First-principles data

tetragonal Ta₂As [P4/nmm] by DFT (r2SCAN) → crystal density 13.60 g/cc, E_coh 6.67 eV per atom, density of states at the Fermi level 0.449 per eV per atom
orthorhombic KCu₂NbS₄ [Ama2] by DFT (r2SCAN) → crystal density 3.41 g/cc, energy relative to the most stable decomposition products -8 meV atom⁻¹, E_coh 4.36 eV per atom
calcite-type InBO3 [R-3c] by r2SCAN+rVV10 → crystal density 5.54 g/cc, E_coh 5.84 eV per atom
orthorhombic YHf₄Bi [Cmcm] by DFT (r2SCAN) → crystal density 11.38 g/cc, energy relative to the most stable decomposition products 65 meV atom⁻¹, E_coh 5.62 eV per atom, density of states at the Fermi level 0.95 per eV per atom
delta′-LiAl₃ by r2SCAN+rVV10 → crystal density 2.29 g/cc, energy relative to the most stable decomposition products 14 meV atom⁻¹, E_coh 3.29 eV per atom, density of states at the Fermi level 0.30 per eV per atom
NaNi2Ga [Fm-3m] by DFT (r2SCAN) → crystal density 6.69 g/cc, energy relative to the most stable decomposition products 401 meV atom⁻¹, E_coh 3.15 eV per atom, density of states at the Fermi level 0.35 per eV per atom
tetragonal GaZrTe [P4/nmm] by r2SCAN+rVV10 → crystal density 7.35 g/cc, energy relative to the most stable decomposition products 64 meV atom⁻¹, E_coh 4.64 eV per atom, density of states at the Fermi level 0.42 per eV per atom
orthorhombic Na₂ZnS₂ [Ibam] by r2SCAN+rVV10 → crystal density 2.86 g/cc, energy relative to the most stable decomposition products 15 meV atom⁻¹, E_coh 3.19 eV per atom
RbIr2Si2 [I4/mmm] by DFT (r2SCAN) → crystal density 8.01 g/cc, energy relative to the most stable decomposition products 77 meV atom⁻¹, E_coh 5.37 eV per atom, density of states at the Fermi level 0.36 per eV per atom
tetragonal Ta₃MnIn₂ [P4mm] by DFT (r2SCAN) → crystal density 12.33 g/cc, energy relative to the most stable decomposition products 172 meV atom⁻¹, E_coh 5.19 eV per atom, density of states at the Fermi level 0.77 per eV per atom
trigonal CaBeO₂ [P3₁21] by DFT (r2SCAN) → crystal density 3.21 g/cc, energy relative to the most stable decomposition products 33 meV atom⁻¹, E_coh 5.96 eV per atom
tetragonal AcRh₂Ge₂ [I4/mmm] by DFT (r2SCAN) → crystal density 9.70 g/cc, E_coh 5.34 eV per atom, density of states at the Fermi level 0.463 per eV per atom
monoclinic AcMgI₅ [P2/m] by r2SCAN+rVV10 → crystal density 4.96 g/cc, energy relative to the most stable decomposition products 90 meV atom⁻¹, E_coh 3.33 eV per atom
tetragonal Rb₆Ba₃P₄S₁₆ [P4̄2m] by r2SCAN+rVV10 → crystal density 3.12 g/cc, energy relative to the most stable decomposition products 59 meV atom⁻¹, E_coh 3.89 eV per atom
cubic LiPtGa₂ [Fm3̄m] by DFT (PBE) → crystal density 9.63 g/cc, energy relative to the most stable decomposition products -52 meV atom⁻¹, E_coh 3.71 eV per atom, density of states at the Fermi level 0.23 per eV per atom
cubic LaRe₂ [Fd3̄m] by DFT (PBE) → crystal density 14.04 g/cc, energy relative to the most stable decomposition products 166 meV atom⁻¹, E_coh 6.47 eV per atom, density of states at the Fermi level 1.30 per eV per atom
monoclinic BaYF₅ [C2/c] by DFT (r2SCAN) → crystal density 5.09 g/cc, energy relative to the most stable decomposition products 8 meV atom⁻¹, E_coh 5.89 eV per atom
tetragonal Th₂RuPdSb₄ [P4̄m2] by DFT (PBEsol) → crystal density 10.25 g/cc, density of states at the Fermi level 0.93 per eV per atom
MnP-type RhSb by DFT (PBEsol) → crystal density 10.23 g/cc, density of states at the Fermi level 0.38 per eV per atom; vs lab value: density = 10.27 g/cm³ (X-ray density)
triclinic RbNa₅Be₈O₁₁ [P1̄] by DFT (r2SCAN) → crystal density 2.77 g/cc, energy relative to the most stable decomposition products -4 meV atom⁻¹, E_coh 5.14 eV per atom
tetragonal LiOH [P4/nmm] by r2SCAN+rVV10 → crystal density 1.56 g/cc, energy relative to the most stable decomposition products 7 meV atom⁻¹, E_coh 3.93 eV per atom; vs lab value: density = 1.46 g/cm³ (293 K), cohesive energy = 3.8387 eV per atom (standard enthalpy of atomisation at 298 K)
AcPd2Pb [Fm-3m] by r2SCAN+rVV10 → crystal density 11.58 g/cc, energy relative to the most stable decomposition products 160 meV atom⁻¹, E_coh 4.56 eV per atom, density of states at the Fermi level 0.85 per eV per atom
orthorhombic AlAsO₄ [Pnma] by DFT (r2SCAN) → crystal density 4.34 g/cc, E_coh 5.12 eV per atom; vs lab value: AlAsO4 (P3121): density = 3.25 g/cm³
orthorhombic WIr₂ [Pnma] by DFT (LDA) → crystal density 22.08 g/cc, density of states at the Fermi level 0.29 per eV per atom